Calculated properties

At the r2SCAN+rVV10 level, rhombohedral AgZn4Te4Br (R3m) shows a calculated bandgap energy of 1.44 eV.

At the HSE06 level, dolomite-type BaTi(BO3)2 (R-3) shows a calculated bandgap energy of 4.24 eV.

At the HSE06 level, orthorhombic Na2LiAgTe2 (Pmc21) shows a calculated bandgap energy of 1.98 eV.

At the DD-r2SCANH with spin-orbit coupling level, monoclinic In3AsSe3 (Cm) shows a calculated bandgap energy of 1.47 eV.

At the DD-RSH-CAM with spin-orbit coupling level, orthorhombic SnAs2S (Pmn21) shows a calculated bandgap energy of 0.75 eV.

According to GW (G0W0@r2SCAN), tetragonal CsScI4 (I-4) (start: r²SCAN) has a calculated bandgap energy of 5.22 eV.

According to r2SCAN+D4, hexagonal LuCl3 (P63/mmc) has a calculated bandgap energy of 4.00 eV.

At the r2SCAN+D4 level, Sc2Br3Cl3 (R3) shows a calculated bandgap energy of 3.51 eV.